DFT results

Formula & Symmetry & System & Theory & Remark & Result \\
\hline
PbCd$_{2}$Br$_{6}$ & - & freestanding sheet & WC & - & ionisation energy 6.92 eV \\
ScTh$_{3}$As$_{4}$ & Pm$\bar{3}$m & - & SCAN & doubtful & enthalpy of mixing ΔH$_{mix}$ from the Fm$\bar{3}$m end members ThAs and ScAs 67.80 meV per atom \\
tetragonal γ-AlLiO$_{2}$ & - & neutral missing aluminum atom (v$_{\mathrm{Al}}$), 32-atom host supercell & r2SCAN & - & total spin magnetic moment of the cell 3 Bohr magnetons; largest local magnetic moment (spin contribution) 0.583 Bohr magnetons \\
GaCo$_{3}$ & P6$_{3}$/mmc & (0001)-oriented surface, thickness t = 8.1 Å & PBEsol & - & DOS within ~0.2 eV of E$_{F}$ 1.256 states/eV per atom; spin polarization near E$_{F}$ -72.08 %; largest local magnetic moment (spin contribution) 1.545 Bohr magnetons \\